Calculated properties

Formula, Space group, Theory, Result
AuSbTe, P2_1/c, HSE, calculated direct gap Eg^dir 0.63 eV; calculated band gap with SOC 0.06 eV; calculated smallest direct gap including spin–orbit coupling (SOC) 0.60 eV
La2AgGaTe5, Cmc21, HSE, calculated direct gap Eg^dir 1.03 eV; calculated band gap with SOC 0.82 eV; calculated smallest direct gap including spin–orbit coupling (SOC) 0.92 eV
UNa4O5, I4/m, HSE, calculated direct gap Eg^dir 4.16 eV; calculated band gap with SOC 3.74 eV; calculated smallest direct gap including spin–orbit coupling (SOC) 3.86 eV
BaGeMoO6, P312, HSE, calculated direct gap Eg^dir 3.05 eV; calculated band gap with SOC 3.03 eV
ScAg6F12, R-3, HSE, calculated direct gap Eg^dir 0.22 eV
Cs2PoOF4, Cmcm, HSE, calculated direct gap Eg^dir 6.36 eV; calculated band gap with SOC 5.80 eV; calculated smallest direct gap including spin–orbit coupling (SOC) 5.80 eV
SrGa2P2, P2/m, HSE, calculated direct gap Eg^dir 1.25 eV; calculated band gap with SOC 1.03 eV
AlGaZnTeSe3, P1, HSE, calculated direct gap Eg^dir 2.62 eV; calculated band gap with SOC 2.49 eV; calculated smallest direct gap including spin–orbit coupling (SOC) 2.49 eV
NpTh2BaN5, Immm, HSE, calculated direct gap Eg^dir 1.53 eV
V4Li3NaO12, C2, HSE, calculated direct gap Eg^dir 4.73 eV; calculated band gap with SOC 4.65 eV
MnLi2S3, C2/m, HSE, calculated direct gap Eg^dir 1.48 eV
Ba4In2Se2S5, P4/mbm, HSE, calculated direct gap Eg^dir 3.13 eV; calculated band gap with SOC 3.10 eV
BiGa2SbO8, Cmmm, r²SCAN, calculated direct gap Eg^dir 0.58 eV; calculated band gap with SOC 0.62 eV
Ba6Bi3P, P21/c, r2SCAN+rVV10, calculated direct gap Eg^dir 0.81 eV; calculated band gap with SOC 0.54 eV
BiSr6Sb2P, P2_1/c, HSE, calculated direct gap Eg^dir 1.20 eV; calculated band gap with SOC 0.97 eV; calculated smallest direct gap including spin–orbit coupling (SOC) 1.02 eV
C7H6FNO4, C2/c, r2SCAN+rVV10, calculated direct gap Eg^dir 3.63 eV